unsupported (101) slab of rutile GeO2 (space group P42/mnm) containing 6 cation layers, 2×1 cell of area 46 Å², 2 O on each side replaced one-for-one with NH by r2SCAN on r2SCAN+rVV10 geometries (remark: not checked against measurements; sensitive to the arrangement of H) -> absolute electrostatic potential energy difference between the vacuum regions on either side of the slab 0.00 eV
t-Hf0.5Zr0.5O2 (101) slab in vacuum (P42/nmc, 5 cation layers), indices based on a 3.6 × 3.6 × 5.2 Å unit cell, alternating Hf/Zr layers, 4 NH substituted for O per 45 Å² on each side by r2SCAN on r2SCAN+rVV10 geometries (remark: not checked against measurements; sensitive to the arrangement of H) -> absolute electrostatic potential energy difference between the vacuum regions on either side of the slab 0.03 eV